Computed values

Crystal	Space group	Case	Functional	Remark	Magnetic moment [μB/atom]
NiCu	R-3m	-	EV93	-	0.2
Fe$_2$P$_2$O$_7$(010) surface	C2/m	4.0 Å film	r2SCAN+rVV10	-	0.7
Mn$_3$Sn intermetallic	-	(10-10) surface slab, about 9 Å thick, with Pb for the outermost Sn	HSEsol	-	2.7
Ru$_3$Co$_2$ intermetallic	P-3m1	(10-10) surface, 6.8 Å film	r²SCAN	-	0.9
CoPtNi$_2$ intermetallic	I-4m2	(100) surface, 3.6 Å film	GGA-PBEsol	-	1.0
TaVMo$_2$S$_6$Se$_2$	Pm	-	SOGGA11	-	0.1
Co$_3$Ir$_3$Cu$_2$Al$_6$ intermetallic	Pm	-	GGA-PBEsol	-	0.2
Fe$_4$NiAl$_5$ intermetallic	P4/mmm	(110) surface, 4.0 Å film	r²SCAN	-	1.0
Mn2Fe3Al4	P-3m1	-	PBEsol+SOC	-	0.7
ytterbium ruthenium silicide YbRu$_2$Si$_2$	-	(100) surface slab, about 8 Å thick, with Fe for the outermost Ru	r²SCAN	4f moments left out	0.5
chromium aluminum indium selenide Cr$_2$AlInSe$_6$	Cm	-	HSE06	-	0.6
copper manganese bismuth selenide CuMnBiSe$_3$	P2$_1$/m	(100) surface, 15.1 Å film	GGA-PBEsol	not the ground state	0.8
Y$_2$CrMoCSi$_2$(010) surface	Cm	5.6 Å film	GGA-PBEsol	-	0.1
Ti$_5$TaCo$_6$ intermetallic	Cmmm	(010) surface, 6.3 Å film	GGA-PBEsol	-	0.0
Fe$_2$CuAl$_3$ intermetallic	-	(110) surface slab, about 8 Å thick, with Mn for the outermost Cu	HSE12s	-	1.2
FePt$_4$Pd intermetallic	P4/mmm	(101) surface, 10.6 Å film	HSE06	-	0.9
FeGeOSe	Pca2$_1$	2D sheet, 2 layers	rVV10	not the ground state	1.0
Mn3Au4	I4/mmm	(110) surface, 7.0 Å film	GAM	not the ground state	1.8
FeCoAl$_2$ intermetallic	Fm-3m	(110) surface, 8.0 Å film	GGA-PBEsol	-	0.4
ruthenium iron phosphide RuFeP$_2$	Pmc2$_1$	-	GGA-PBEsol	-	0.0
lanthanum cobalt gallium germanide La$_3$CoGa$_3$Ge$_2$	P-62m	(10-10) surface, 18.6 Å film	GGA-PBEsol	-	0.0
Fe$_3$CoPt$_4$ intermetallic	P4/mmm	(110) surface, 9.5 Å film	GGA-PBEsol	-	1.5
MgNi$_5$ intermetallic	Cmmm	(100) surface, 10.7 Å film	SOGGA	-	0.4
MoCo$_2$Ni intermetallic	I-4m2	(100) surface, 7.1 Å film	r²SCAN	-	0.7
CoSn intermetallic	-	(10-10) surface slab, about 10 Å thick, with Pb for the outermost Sn	PBEsol+SOC	-	0.0
URu2Si2	I4/mmm	(100) surface, 4.1 Å film	GGA-PBEsol	not the ground state	0.4
VMoS$_2$Se$_2$	Cm	-	HSE06+D3(BJ)	-	0.2
Fe4Pd2Pt3	Fmm2	-	r²SCAN	doubtful: the cells may differ in a second way, such as a distortion that only some of them made, so their differences needn't come from the stated change	1.6
Rh$_3$Ni intermetallic	Pm-3m	(111) surface, 6.4 Å film	r²SCAN	-	0.7
CoGe	R-3m	-	MS2	-	0.5
FeCo$_2$Ni$_4$ intermetallic	R3m	(11-20) surface, 6.1 Å film	r²SCAN	-	1.4
copper gold oxide CuAuO$_2$	P6$_3$/mmc	-	HISS	-	0.5